Simulation summary

ZnCr2VO6 in P1, No. 1 was studied in r2SCAN+U, where its electron effective mass along a direction 13° from [111] equals 2.7 m_0, its electron effective mass at 15° from the b axis equals 7.9 m_0 and its electron effective mass along a direction 22° from [11−1] equals 22 m_0.

La6BiP2Te3 in C2/m, No. 12 was studied in r2SCAN+rVV10, where its N(EF) with SOC equals 0.38 per eV per atom.